We ran TASK on C interstitial near the interface of SiO₂ on both c-plane faces of 4H-SiC (model no. 3) (a-SiO₂/4H-SiC(0001̄) C-face, interface 2, 5.0 Å into the a-SiO₂, q = +2: 1 O + 1 Si neighbours, q = -2: 1 O + 2 Si neighbours) (remark: one site in one model; a metastable level in HSE06; includes a wider rearrangement of the stack; not converged with the cell's size; the same calculation in HSE06 missed its lab check) and found that its thermodynamic charge-state transition energy (+2/+1) measured from the valence band top of 4H-SiC is 0.02 eV.

We ran TASK on H_i near the Al₂O₃/4H-SiC(0001) interface (0.4 Å into a-Al₂O₃ from interface 2 (C-face 4H-SiC(0001̄)/Al₂O₃), coordinated by 1 C in charge state +1, by 1 C in charge state -1) (remark: one site in one model; one charge is only metastable; includes a wider rearrangement of the stack; the same calculation in HSE06 missed its lab check) and found that its thermodynamic charge-state transition energy (+1/-1) measured from the valence band top of 4H-SiC is -0.16 eV.